With ωB97X-D3(BJ), we obtain for gaseous PtBr (name: platinum monobromide) a zero-point vibrational energy (ZPVE) of 0.017 eV and a vibrational wavenumber in the harmonic approximation of 274 cm^-1.